Computed values

## HfC (space group No. 225), zirconium atom occupying a hafnium lattice site (Zr_Hf), chemical-potential range limited by precipitation of the pure elements or by vacancies forming spontaneously, without other compounds as competing phases
PBEsol on r2SCAN geometries results
remark: not checked against measurements
dissolution energy of Zr from bulk Zr (Hf-rich): -0.63 eV
dissolution energy of Zr from bulk Zr (C-rich): -1.85 eV

## rutile-phase TiO2 containing 2 Sc in place of Ti and 1 vacant O site per 24 formula units, lowest-energy configuration found, zero stress, space group P1
r2SCAN+rVV10 results
remark: not checked against measurements
average Ti bond length: 1.942 angstrom
minimum bond length around Ti: 1.758 angstrom
effective co-ordination number of titanium: 5.7
maximum displacement of titanium atoms from their ideal sites: 0.35 angstrom
average Sc bond length: 2.085 angstrom
minimum bond length around Sc: 2.062 angstrom

## Cl adatom on Al-terminated NiAl(100)
r2SCAN+rVV10//rev-vdW-DF2 results
remark: the same calculation in rev-vdW-DF2 missed its lab check on binding energies
harmonic Gibbs free energy of adsorption at 10 Pa and 200 °C: -3.46 eV
harmonic Gibbs free energy of adsorption at 10 Pa and 300 °C: -3.26 eV
harmonic Gibbs free energy of adsorption at 10 Pa and 400 °C: -3.05 eV

## hydrolysis of the Si–N bond in the silicon nitride cluster model SiF3-N(SiH3)2 by water in aqueous solution, 1 extra explicit H2O, pure water, associative mechanism
ωB97M-V/SMD//B3LYP-D4 results
remark: this method missed its lab check; ωB97M-V's Si-N barriers are far below those from measured etch rates
gas-phase electronic energy component of the Gibbs free energy of activation at 25 °C: 55.9 kJ mol⁻¹
implicit solvation term in ΔG‡ (25 °C): -49.7 kJ mol⁻¹
zero-point energy contribution to the Gibbs free energy of activation at 25 °C: 8.9 kJ mol⁻¹
thermal enthalpy contribution to ΔG‡ at 25 °C: -7.4 kJ mol⁻¹
entropic barrier −TΔS‡ at 25 °C: 54.4 kJ mol⁻¹

## non-crystalline Ga2O3, one Kr atom
r2SCAN on r2SCAN+rVV10 geometries results
remark: not checked against measurements; a learned potential made the glass
energy of solution at the energetically preferred site (w.r.t. the free gas, negative means bound, median of 5 model cells): 1.61 eV

## Al(CH3)2Cl adsorbed on Al/Sc-terminated Al3Sc(111) precovered with 2.5 (MeCp) per nm², 2.03 nm² cell
rev-vdW-DF2 results
remark: this method missed its lab check on clean surfaces; the surface itself rearranges; the layer rearranges into a higher form than its reference, and a lower one may exist; may include a further rebuilding of the surface
ΔE_ads (negative for stable adsorption): -0.92 eV

## Si on Ga's site with added H near the interface of pseudomorphic Al0.25Ga0.75N on GaN(0001), at a depth of 3.6 Å in GaN, measured from interface 1 between its Ga face (0001) and Al0.25Ga0.75N
HSE06 results
remark: one site in one model; the passivant doesn't stay bonded at the defect; this method missed its lab check
(+2/0) charge transition level above the VBM of GaN: 2.38 eV

## C-type Y2O3, fluorine–hydrogen defect pair (F_O–H_i), charge -1, spin 1/2, about C1 symmetry, nucleus: Y with 6 O at 2.24 to 2.38 Å, 3.66 Å from the atom with the most spin
r2SCAN on HSE06 geometries results
local spin population from Voronoi analysis: 0.138 electrons

## β-Si3N4(0001) with 6.0 NH2 and 6.0 NH per nm², reaction N-H* + AlH3(NEtMe2) → N-AlH2(NEtMe2)* + H2 (first ligand exchange), 1.50 nm² cell
HSE06-D3(BJ)//r2SCAN+rVV10 results
remark: not checked against measurements
initial-state adsorption energy ΔE_ads (negative if energetically favourable): -0.91 eV
net energy change from isolated reactants to isolated products: -1.10 eV
overall reaction energy at the most favourable site found (isolated reactants → isolated products): -1.17 eV
ΔE_rxn from separated reactants to products still adsorbed on the surface: -0.88 eV

## anatase TiO2 (space group No. 141), yttrium–hydrogen defect pair (Y_Ti–H_i), q = +1, S = 1/2, approximate Cs symmetry
PBEsol on HSE06 geometries results
remark: a lower, rearranged state exists
spin population summed over all H atoms: 0.00 electrons
spin population summed over all O atoms: 1.05 electrons
spin population summed over all Ti atoms: -0.05 electrons
spin population summed over all Y atoms: 0.00 electrons

## C2H5 adsorbed on Mo(110) precovered with 4.5 N(CH3)2 per nm², 1.12 nm² cell
rev-vdW-DF2 results
remark: this method missed its lab check on clean surfaces; the layer rearranges into a higher form than its reference, and a lower one may exist
formation energy referenced to gas-phase CH4 and H2: 1.11 eV
ΔE_ads relative to the clean surface (positive = weaker adsorption): 0.70 eV

## one Ti atom inserted into a silicon-rich a-SiN:H network containing 13% hydrogen, Fermi level in the centre of the gap
PBEsol on r2SCAN geometries results
remark: not checked against measurements; the glass is a bond-switching model; no lower charge was tried
charge state with the lowest formation energy: 0.00 e

## amorphous In-Ga-Zn oxide (In:Ga:Zn = 2:3:1), In atom (neighbours O at 2.08, 2.10, 2.13, 2.19 and 2.31 Å; nearest metal Ga at 3.03 Å; 5.51 Å from the defect) at an O vacancy holding one H (charge 0; as H on metal; the missing O was bonded to 1 In and 2 Ga; nearest metals Ga at 1.8 Å, Ga at 2.0 Å, In at 2.5 Å, In at 2.6 Å and Ga at 3.5 Å)
r²SCAN results
remark: a learned potential made the glass; it may ionize in a larger cell; this form is never the stable one in HSE06
s-orbital spin population in the atom's PAW sphere: 0.011 electrons
np↑ − np↓ within the atomic PAW sphere: 0.002 electrons
l = 2 spin population in the atom's PAW augmentation sphere: 0.000 electrons

## amorphous In-Ga-Zn oxide (In:Ga:Zn = 1:2:1), O atom (bonded to 3 In and 1 Ga; 3.85 Å from the defect) at an O vacancy (charge 0; the missing O was bonded to 1 In and 2 Zn; nearest metals Zn at 1.6 Å, In at 1.6 Å, Zn at 1.9 Å, Ga at 3.4 Å and Ga at 3.6 Å)
HSE06 on r2SCAN geometries results
remark: such values missed their lab check; a learned potential made the glass
NQCC C_Q for ¹⁷O: 2.63 MHz

## amorphous Si2N2O with 1.7 NH2, 3.4 OH and 3.4 NH per nm², C atom (bonded to 3 H and In; one of 3 alike) of intact adsorbed InMe3, coverage 0.85 per nm²
r2SCAN ΔSCF on r2SCAN+rVV10 geometries results
remark: its lab check passed, but had no case like this; one small patch, and a learned potential made the glass; the surface is metastable, as it has a lower form
C 1s binding energy (referenced to the vacuum level of the adsorbate-free surface, calibrated to one measured line): 288.16 eV

## missing Si atom near the SiO2/4H-SiC(11-20) interface, site bonded to 3 C + 1 O, 4H-SiC region, 0.7 Å from interface 2
HISS results
remark: one site in one model; the defect moves or rebonds away from this site; includes a wider rearrangement of the stack; not converged with the cell's size; the same calculation in HSE06 missed its lab check
+2/+1 CTL referenced to the 4H-SiC VBM: 1.39 eV

## polar orthorhombic (Pca21) HfO2 with In on 6.25% of the cation sites and compensating vacancies on 1.56% of the O sites, (001) film at -2% biaxial strain, one quasi-random Hf30In2O63 cell, uniform polarization reversal with the polar and spacer layers swapping roles
r2SCAN+rVV10 results
remark: not checked against measurements
activation barrier for ferroelectric switching: 70.1 meV per formula unit
energy of the polarization-reversed state with respect to the starting state, for a fixed dopant arrangement: 12.8 meV per formula unit
Ps along c (ΔP/2): 55.6 μC/cm2

## HfO2/SiO2 bilayer on (001) silicon, Si atom (bonded to 1 P at 2.31 Å and 3 Si at 2.35 to 2.37 Å; bonded to the added P; 1.8 Å into the Si from the Si/SiO2 interface at the channel's lower face) at a Si dangling bond (backed by two Si and one O) with P in place of the Si (charge 0; 0.4 Å into the Si from the Si/SiO2 interface at the channel's lower face) in a stack
PBEsol ΔSCF on HSE06 geometries results
remark: atoms' shifts narrowly missed their lab check; one small model of the interface; the frozen core made Si's shifts 12% too large in test molecules
Si 2p binding energy shift with respect to the same atom without the defect: 0.24 eV
initial-state component of the Si 2p CLS vs. the same atom in the defect-free cell: 0.29 eV
Si 2p chemical shift due to final-state effects, relative to the same atom in the defect-free system: -0.05 eV

## Ga-Zn-O in the amorphous phase (Ga:Zn at. ratio 1:1), Zn atom (bonded to 5 O; 3.07 Å from the defect) at interstitial H (charge -1; as H on metal; nearest metals Zn at 1.7 Å, Zn at 1.7 Å, Zn at 2.8 Å, Zn at 3.1 Å and Ga at 3.2 Å)
r²SCAN results
remark: such values missed their lab check; a learned potential made the glass; usually not the lowest form at this charge; the sign means little, as η is near 1
⁶⁷Zn quadrupole coupling constant (C_Q): -6.8 MHz
quadrupolar asymmetry parameter ηQ: 0.91

## TS of the protolysis Al(CH3O)(CH3)Cl(g) + CH3OH(g) → Al(CH3O)2Cl(g) + CH4(g), on the singlet surface
ωB97X-D3(BJ) results
absolute frequency of the imaginary mode: 1345 cm-1
r_Al–H (extra reactant–reactant bond): 1.79 angstrom
Mayer bond order of the additional Al–H bond between the two reactants: 0.16
net charge of the first reactant fragment from Hirshfeld population analysis: -0.04 e

## interstitial H in amorphous In-Ga-Sn-Zn oxide (In:Ga:Sn:Zn = 2:1:1:2), 145-atom sample no. 3
r2SCAN + transition-state theory results
remark: a learned potential made the glass; the activation energy is too high, to judge by measurements on In-Ga-Zn oxides
base-10 logarithm of the defect diffusivity in cm²/s at 100 °C, Fermi energy at the conduction band edge, with trapping at charge -1: -14.2
base-10 logarithm of the defect diffusivity in cm²/s at 200 °C, Fermi energy at the conduction band edge, with trapping at charge -1: -11.6
base-10 logarithm of the defect diffusivity in cm²/s at 300 °C, Fermi energy at the conduction band edge, with trapping at charge -1: -9.9
base-10 logarithm of the defect diffusivity in cm²/s at 400 °C, Fermi energy at the conduction band edge, with trapping at charge -1: -8.7

## Ga DB (N_3 back-bonds) with added F, Si3N4 on polar GaN, near-interface, at a depth of 0.6 Å in GaN, measured from interface 1 between its Ga face (0001) and Si3N4
TASK results
remark: one site in one model; a metastable level in HSE06; the glass itself may hold the carrier; a lower structure may be missing; the passivant also bonds to other atoms; the carrier is trapped on other atoms nearby; the same calculation in HSE06 missed its lab check
(+1/0) charge transition level above the VBM of GaN: 0.18 eV

## the gas-phase addition WO2Cl2 + GeH4 → W(GeH3O)(OH)Cl2
ωB97M-V//ωB97X-D3(BJ) results
remark: not checked against measurements; strong spin-orbit coupling is left out
H(products) − H(reactants) at 298 K: 54.0 kJ mol⁻¹
Gibbs free energy of reaction at 100 °C and 1 bar: 94.3 kJ mol⁻¹
Gibbs free energy of reaction at 200 °C and 1 bar: 106.4 kJ mol⁻¹
Gibbs free energy of reaction at 300 °C and 1 bar: 118.4 kJ mol⁻¹
Gibbs free energy of reaction at 400 °C and 1 bar: 130.4 kJ mol⁻¹

## gaseous VH(OEt)3, name: triethoxohydridovanadium
ωB97X-D3(BJ) results
θ_max(O–V–O): 121 degrees

## zinc blende Al0.75Sc0.25N with Hf on 2.08% of the cation sites and C on 2.08% of the anion sites, stress-free, one quasi-random Al35Sc12HfCN47 cell
LDA results
remark: not checked against measurements
relative energy (wurtzite phase = 0): 103.2 meV per formula unit

## cubic rocksalt (B1) Zn0.67Mg0.33O with 4.17% strontium substitution on the cation sublattice, no applied stress, one SQS realization with cell contents Zn30Mg16Sr2O48
r2SCAN+rVV10 results
volume per cation site: 19.59 Å^3

## diffusion of subsurface F toward the Pd(111) surface, the most weakly bound atom of an adsorbed layer of 5.0 F atoms/nm² (3 per cell), with the others left on the surface, from its most stable site 2.15 to 4.3 Å deep to that on the surface
BEEF-vdW + harmonic transition-state theory on rescaled rev-vdW-DF2 geometries and vibrations results
remark: not checked against measurements; a host atom moved far off its site; the saddle leads to a state with a displaced host atom
log₁₀[k(200 °C)/s⁻¹]: 7.4
log₁₀[k(300 °C)/s⁻¹]: 8.4
log₁₀[k(400 °C)/s⁻¹]: 9.1

## fluorinated monoclinic HfO2(001), with 7.6 bridging F per nm², O atom (bonded to H and C, and to Hf of the surface; donating an H bond to O) of intact adsorbed EtOH, coverage 0.95 per nm²
HSE06 ΔSCF on r2SCAN+rVV10 geometries results
remark: not checked against measurements; one of several forms of this termination; the surface is metastable, as it has a lower form
O 1s binding energy shift referenced to O bonded to H and C in gaseous ethanol: 0.41 eV

## bare α-Al2O3(1-102), C atom (bonded to 2 H, C and S) of intact adsorbed EtSH, coverage 0.82 per nm²
r2SCAN+rVV10 results
remark: at best metastable, as a reacted form is lower
d(C–H): 1.09 angstrom
C–C bond length: 1.52 angstrom
d(C–S): 1.83 angstrom
z − z(top heavy atom of the adsorbate-free surface): 2.9 angstrom

## bixbyite In2O3, gallium–nitrogen defect pair (Ga_In–N_O), lowest-energy structure taken separately for each charge
DD-r2SCAN results
remark: its two charges lie on unlike sites or axes; not checked against measurements
trap level Et − Ev (0/−1): 2.70 eV
pressure coefficient of the energy separation from the VBM up to the (0/-1) level: 4 meV/GPa
d[EC − ε(0/-1)]/dP: 31 meV/GPa

## Y-substituted polar orthorhombic HfO2 with Y on 6.25% of cation sites and 1.56% of the O sites vacant to compensate it, (111) epitaxial film, -3% biaxial strain, alloy modeled by one Hf30Y2O63 SQS
LDA results
remark: not checked against measurements
computed VBM–CBM gap (counting any defect levels): 3.28 eV

## Ge(111) with a full layer of F, one on each top Ge atom, etch step (*Ge)3GeF + MeOH(g) → (*Ge)3Ge(OCH3) + HF(g) (MeOH replacing F), surface area of 1.25 nm² per cell
HSE06-D3(BJ)//r2SCAN+rVV10 results
remark: not checked against measurements
initial-state adsorption energy E_ads (negative values indicate binding): -0.55 eV
energy of reaction between the separated reactants and the separated products: -0.09 eV
reaction energy to the adsorbed products, referenced to the separated reactants, excluding desorption: -0.45 eV
desorption energy of the volatile product: 0.36 eV